DD-PBE0 on HSE06 geometries run on wurtzite GaN in P63mc, B on Ga's site next to B on Ga's site, charge +1, spin 1/2, about C1 symmetry, nucleus: Ga with 4 N at 1.93 to 2.00 Å, 2.0 Å from the atom with the most spin (remark: the isotropic part lacks core polarization) finished: isotropic hf interaction constant a of ⁶⁹Ga = -92.0 MHz, ⁶⁹Ga anisotropic hyperfine parameter b (A∥ = a + 2b) = -1.09 MHz
r2SCAN on HSE06 geometries run on InGaZnO4 in P2/m, Zn on Ga's site, Ga and Zn ordered in rows, charge 0, spin 1/2, about Cs symmetry, nucleus: Ga with 5 O at 1.88 to 2.00 Å, 1.94 Å from the atom with the most spin (remark: the isotropic part lacks core polarization; in a test radical the isotropic part was over 25% off the all-electron value) finished: isotropic hf interaction constant a of ⁶⁹Ga = -60.4 MHz, ⁶⁹Ga anisotropic hyperfine parameter b (A∥ = a + 2b) = 0.71 MHz
r2SCAN on HSE06 geometries run on β-Ga2O3 in C2/m, nearest-neighbor Si_{Ga}–O_{i} pair, charge 0, spin 1/2, on the Ga site with 4 O at a mean 1.84 Å, about C1 symmetry, nucleus: Ga with 6 O at 1.93 to 2.12 Å, 2.6 Å from the atom with the most spin (remark: this charge is never the stable one; the isotropic part lacks core polarization; in a test radical the isotropic part was over 25% off the all-electron value) finished: isotropic hf interaction constant a of ⁶⁹Ga = -19.8 MHz, ⁶⁹Ga anisotropic hyperfine parameter b (A∥ = a + 2b) = -0.51 MHz
DD-PBE0 on HSE06 geometries run on zinc-blende GaP in F-43m, point defect V_{Ga}, charge 0, spin 3/2, about Td symmetry, nucleus: Ga with 4 P at 2.36 Å, 5.95 Å from the atom with the most spin, mean of 12 alike (remark: the isotropic part lacks core polarization) finished: isotropic hf interaction constant a of ⁶⁹Ga = -0.68 MHz, ⁶⁹Ga anisotropic hyperfine parameter b (A∥ = a + 2b) = 0.10 MHz